{"formula": "YScO2S", "sg": "P4mm", "case": "at 600 K", "xc": "r2SCAN meta-GGA", "grain-interior phonon thermal conductivity parallel to a at 100 nm grain size [W/(m·K)]": 6.0, "lattice thermal conductivity along the b axis within a single 100 nm grain [W/(m·K)]": 6.0, "lattice contribution to the thermal conductivity along c within one grain of size 100 nm [W/(m·K)]": 2.7}
{"formula": "RhSrBaO₃", "sg": "C2/m, #12", "case": "at 600 K", "xc": "r2SCAN meta-GGA", "remark": "metallic, and in good metals electrons carry most of the heat; the lattice part leaves out scattering by electrons, so may be too high", "grain-interior phonon thermal conductivity parallel to a at 100 nm grain size [W/(m·K)]": 1.7, "lattice thermal conductivity along the b axis within a single 100 nm grain [W/(m·K)]": 3.0, "lattice contribution to the thermal conductivity along c within one grain of size 100 nm [W/(m·K)]": 1.5}